Within HSE06, rhombohedral Al₅P₄Sb [R3m] (remark: doubtful: it includes the strain energy of another functional's geometry) is found to have a ΔE_f of -0.6 eV/atom.

tetragonal Ti₃NbPd₂ [P4/mmm] was studied in r²SCAN, where its ΔE_f equals -0.4 eV/atom.

trigonal Tl₂ZrF₆ [P-3m1] (+1% equibiaxial strain in (0001)) was studied in LDA, where its computed E_g (direct) equals 4.910 eV.

Within LDA, monoclinic K₂PbBr₄ [C2/m] is found to have a volume per atom of 32 Å3/atom.

Within r2SCAN+D3(BJ)-ATM, orthorhombic In₃AlP₃As [Amm2] (+1.2% equibiaxial strain in (010)) is found to have a volume per atom of 25 Å3/atom.

hexagonal HfNiGe [P6₃mc] was studied in PBEsol (remark: doubtful), where its e-ph resistivity at room temperature (I ∥ ab) equals 32.06 uOhm cm, its c-axis electron-phonon resistivity at room temperature equals 81.37 uOhm cm, its dimensionless electron–phonon coupling λ_el-ph equals 0.242 and its electron mean free path (EMFP) at room temperature equals 25.78 nm.

Within HSE06, orthorhombic PtTiGeSi [Pmn2₁] is found to have a ΔE_f of -0.6 eV/atom.

trigonal SnSi₂Ge₃ [P3m1] (-1% equibiaxial strain in (0001)) was studied in MS0, where its volume per atom equals 23 Å3/atom.

Within HSE06, tetragonal NbRu₂Ni [P4/mmm] is found to have a mean density of states in a window of roughly ±0.2 eV centred on E_F of 0.529 states/eV per atom, an avg. Fermi velocity v_F of 6.291 10⁵ m/s, a Hill-averaged shear modulus G_H of 144.8 GPa, a Young's modulus (Voigt–Reuss–Hill average) of 370.9 GPa, an elastic tensor component C11 of 438.7 GPa and an elastic tensor component C12 of 164.5 GPa.

Within mBEEF, orthorhombic HfPd₅ [Cmmm] is found to have a volume per atom of 15 Å3/atom.

Within optB86b-vdW, orthorhombic Sb₂ZrO₅ [Cmc2₁] (remark: doubtful: it includes the strain energy of another functional's geometry) is found to have a ΔE_f of -2.2 eV/atom.

monoclinic monocalcium aluminate [P2₁/m] (+0.8% equibiaxial strain in (001)) was studied in rigid-ion Morse (force field), where its lowest optical phonon frequency at Γ (imaginary shown as negative) equals 165.3 cm-1.

VZn [P21/m] (on the lattice of VCu) was studied in optB88-vdW (remark: doubtful), where its avg. Fermi velocity v_F equals 2.791 10⁵ m/s.

Within PBEsol, cubic Sr₈RuIr₃ [Pm-3m] (+2% strain along [111], no Poisson relaxation) is found to have an elastic strain energy of 1.801 meV per atom and a uniaxial stress (tension positive) of 0.947 GPa.

Within LDA, orthorhombic GaBNP [Pmc2₁] (remark: doubtful: it includes the strain energy of another functional's geometry) is found to have a ΔE_f of -0.5 eV/atom.

orthorhombic Ag₂Al [Cmmm] was studied in optB86b-vdW, where its mean density of states in a window of roughly ±0.2 eV centred on E_F equals 0.263 states/eV per atom.